Computed values

When Ta3CP2 (R32) is calculated with revPBE (remark: doubtful: it includes the strain energy of another functional's geometry), the energy of mixing from TaP and TaC in the P-6m2 structure is 177.4 meV/atom.